Simulation summary

Within rev-vdW-DF2, the reaction CCCH2CHO* → CH2CHO* + C2* on W(110) is found to have a C–C separation in the transition state of the bond undergoing scission of 2.04 Å, a TS imaginary mode frequency with a frozen slab (absolute value) of 289 cm^-1, a net charge on the adsorbate at the saddle point (Bader partitioning) of -2.28 e and a ZPE difference between transition state and initial state of -0.08 eV.
S on O's site in wurtzite ZnO [P63mc] (neutral) was studied in HSE06 (partly with r²SCAN force constants) + T-matrix (remark: not checked against measurements), where its phonon frequency at the scattering resonance equals 2.6 THz.